Calculated properties

[LAK] Cs5KP2 [P-6m2] (remark: doubtful: the gap is so narrow that the bands may be crossed or inverted): theoretical bandgap = 0.06 eV